We ran RPBE//rev-vdW-DF2 on the dissociation of adsorbed CHOH into adsorbed CH and OH on Si-terminated ZrSi₂(021) (lattice parameters c < a < b) and found that its activation energy from the adsorbed reactant is 0.88 eV. When a bilayer of GaSe-type In2SSe (Se-In-In-S from the bottom) on InSe in AbbA AccA stacking (site order bottom to top, uppercase = anion, coherently strained layers) is calculated with HSE06-D3(BJ) on r2SCAN+rVV10 geometries (remark: not checked against measurements), the electrostatic potential step Δφ across the slab (vacuum above minus below) is -182.1 mV.